DFT results

Compound, Space group, Case, Method, Calculated bandgap [eV]
TiReSi, P-62m, "(10-10) surface, 19.5 Å film", r²SCAN, 0.00
ordered InSe₀.₅S₀.₅, P6₃mc, "isolated sheet, thickness of 2 layers", HSE06@PBE, 1.89